First-principles data

1. monoclinic ZrTiNi2Si4 in #6, +4.5% biaxial strain in the (010) plane: PET-OMat-S (machine-learned potential) ΔE vs. the undeformed cell 32.63 meV per atom, mean biaxial stress (tension positive) 7.783 GPa
2. orthorhombic Na2SiO3 in #36, +2% biaxial strain in the (010) plane: WC ΔE vs. the undeformed cell 3.414 meV per atom, mean biaxial stress (tension positive) 2.067 GPa
3. monoclinic YNbO4 in #14, +2.4% uniaxial strain along [001], other dimensions held: PET-OMAD-S (machine-learned potential) ΔE vs. the undeformed cell 5.979 meV per atom, uniaxial stress σ (positive in tension) 6.093 GPa
4. 4H-Ge, -2% biaxial strain in the (0001) plane: PBEsol (remark: doubtful) ΔE vs. the undeformed cell 9.670 meV per atom
5. trigonal TiO2 in #152, -0.8% uniaxial strain along [1-100]: PBEsol ΔE vs. the undeformed cell 0.229 meV per atom, uniaxial stress σ (positive in tension) -0.391 GPa
6. CdZn3Te4 in Cm, -2.25% biaxial strain in the (001) plane: Stillinger-Weber (force field) ΔE vs. the undeformed cell 7.345 meV per atom, mean biaxial stress (tension positive) -1.764 GPa
7. monoclinic NiAl5 in #12, -4.5% uniaxial strain along [100], other dimensions held: EAM (force field) ΔE vs. the undeformed cell 17.41 meV per atom, uniaxial stress σ (positive in tension) -8.878 GPa
8. rhombohedral GaAlN2 in #160, +3% biaxial strain in the (0001) plane: PET-MAD-S 1.6 (machine-learned potential) ΔE vs. the undeformed cell 28.02 meV per atom, mean biaxial stress (tension positive) 13.05 GPa
9. tetragonal Hf3ZrO8 in #115, +2% biaxial strain in the (100) plane, other dimensions held: PET-MAD-S 1.6 (machine-learned potential) ΔE vs. the undeformed cell 11.19 meV per atom, mean biaxial stress (tension positive) 7.422 GPa
10. orthorhombic Fe2GaO4 in #74, -1% biaxial strain in the (100) plane: MACE-MPA-0 (machine-learned potential) ΔE vs. the undeformed cell 1.590 meV per atom, mean biaxial stress (tension positive) -2.209 GPa
11. La2YLuO6 in Pm, -1.2% uniaxial strain along [010]: SevenNet-0 (machine-learned potential) ΔE vs. the undeformed cell 0.495 meV per atom, uniaxial stress σ (positive in tension) -0.811 GPa
12. cubic Au in #225, +1.5% biaxial strain in the (001) plane: EAM (force field) ΔE vs. the undeformed cell 1.462 meV per atom, mean biaxial stress (tension positive) 0.720 GPa
13. CdZnGa4O8 in F-43m, +2% uniaxial strain along [001]: PET-OMAD-S (machine-learned potential) ΔE vs. the undeformed cell 1.474 meV per atom, uniaxial stress σ (positive in tension) 2.086 GPa
14. cubic CeZrNi4 in #216, -3% biaxial strain in the (001) plane, other dimensions held: PBEsol (remark: doubtful) ΔE vs. the undeformed cell 29.97 meV per atom
15. trigonal CaMg2Sb2 in #164, -1.5% biaxial strain in the (0001) plane: MS2 ΔE vs. the undeformed cell 3.982 meV per atom, mean biaxial stress (tension positive) -1.554 GPa
16. rhombohedral MgSiO3 in #155, +2.4% uniaxial strain along [1-100]: rigid-ion Morse (force field) ΔE vs. the undeformed cell 3.541 meV per atom, uniaxial stress σ (positive in tension) 5.034 GPa
17. orthorhombic GaB5As6 in #25, -1% uniaxial strain along [001]: GFN1-xTB (tight binding) ΔE vs. the undeformed cell 0.837 meV per atom, uniaxial stress σ (positive in tension) -1.828 GPa
18. β-Y2Si2O7 in C2/m, +1.5% uniaxial strain along [010]: r²SCAN+D3(BJ) ΔE vs. the undeformed cell 0.978 meV per atom, uniaxial stress σ (positive in tension) 1.632 GPa
19. monoclinic Co4Ni4Si3Ge in #6, -1% uniaxial strain along [010]: GFN1-xTB (tight binding) ΔE vs. the undeformed cell 0.195 meV per atom, uniaxial stress σ (positive in tension) -0.672 GPa
20. β′-AgZn in Pm-3m, +0.75% uniaxial strain along [110]: MACE-MPA-0 (machine-learned potential) ΔE vs. the undeformed cell 0.114 meV per atom, uniaxial stress σ (positive in tension) 0.325 GPa
21. trigonal PbGeCSi in #156, -1.2% biaxial strain in the (0001) plane: PBE (remark: doubtful: it includes the strain energy of another functional's geometry) ΔE vs. the undeformed cell 16.24 meV per atom
22. trigonal CdHg5Te6 in #157, +0.75% shear strain between [1-100] and [0001]: PBEsol ΔE vs. the undeformed cell 0.066 meV per atom, τ 0.082 GPa
23. orthorhombic ThAu in #63, +3% biaxial strain in the (001) plane, other dimensions held: SevenNet-l3i5 (machine-learned potential) ΔE vs. the undeformed cell 27.28 meV per atom, mean biaxial stress (tension positive) 5.022 GPa
24. wurtzite CdSe in #186, +1.6% biaxial strain in the (0001) plane, other dimensions held: PET-MAD-S 1.6 (machine-learned potential) ΔE vs. the undeformed cell 4.884 meV per atom, mean biaxial stress (tension positive) 1.634 GPa